Calculated properties

| formula | space group | theory | volume [Å3/atom] |
|---|---|---|---|
| Ba2LaAg5Se6 | C2/m | r²SCAN+rVV10 | 25.9 |